Calculated properties

We ran DFT-PBEsol on the (1 0 0) surface of Pt₂Ti₂Mg (P4/mbm) (11.3 Å thin film) and found that its DOS within ~0.2 eV of EF is 1.280 states/eV per atom.
We ran DFT-HSE06 on the (112̄0) surface of GaInTe (P3m1) (8.3 Å thin film) and found that its DOS within ~0.2 eV of EF is 0.159 states/eV per atom.
We ran DFT-r2SCAN on the (0 0 1) surface of PdTiP (Pnma) (7.3 Å thin film) and found that its DOS within ~0.2 eV of EF is 0.855 states/eV per atom.
When the (1 0 1) surface of Mo₄VGeSi₂ (I4/mcm) (8.6 Å thin film) is calculated with BLYP, the DOS within ~0.2 eV of EF is 0.791 states/eV per atom.
When the (1 1 0) surface of Ru₃Ta₂ (I4/mmm) (6.7 Å thin film) is calculated with DFT-r2SCAN, the DOS within ~0.2 eV of EF is 1.111 states/eV per atom.
We ran SCAN+rVV10 on the (10-11) surface of ScAl2Si2 (P-3m1) (9.3 Å film) and found that its DOS within ~0.2 eV of EF is 0.353 states/eV per atom.
We ran TM on the (11-20) surface of YCuSi (P-6m2) (12.2 Å film) and found that its DOS within ~0.2 eV of EF is 0.581 states/eV per atom.
We ran r²SCAN+SOC on the (112̄0) surface of RuTi₄ (R3̄m) (8.8 Å thin film) and found that its DOS within ~0.2 eV of EF is 1.163 states/eV per atom.
When the (001) surface of TiTaSb (I4/mmm) (21.4 Å film) is calculated with DFT-HSE06, the DOS within ~0.2 eV of EF is 0.548 states/eV per atom.
When the (0 0 1) surface of ScGe (Pnma) (10.8 Å thin film) is calculated with MVS, the DOS within ~0.2 eV of EF is 0.617 states/eV per atom.
When the (1 0 0) surface of InRh₂Pu₂ (P4/mbm) (11.1 Å thin film) is calculated with DFT-PBEsol, the DOS within ~0.2 eV of EF is 2.985 states/eV per atom, the spin polarization around the Fermi energy is 79.60 % and the highest spin moment of any atom is 4.856 μB.
We ran DFT-HSE06 on the (1 0 0) surface of Ni₂YSb₂ (P4/nmm) (6.5 Å thin film) (remark: doubtful) and found that its DOS within ~0.2 eV of EF is 0.328 states/eV per atom.
We ran optB86b-vdW on the (100) surface of HfTi4MoN6 (C2/m) (13.6 Å film) and found that its DOS within ~0.2 eV of EF is 0.399 states/eV per atom.
When the (10-10) surface of Ti3Cu4Ge2 (P-62m) (21.2 Å film) is calculated with DFT-r2SCAN, the DOS within ~0.2 eV of EF is 0.517 states/eV per atom.
We ran DFT-HSE06 on Zr2IrP (P21/m) and found that its DOS within ~0.2 eV of EF is 0.475 states/eV per atom.
We ran r²SCAN+rVV10 on the (1 0 0) surface of PdRh₃ (I4/mmm) (3.8 Å thin film) and found that its DOS within ~0.2 eV of EF is 2.175 states/eV per atom.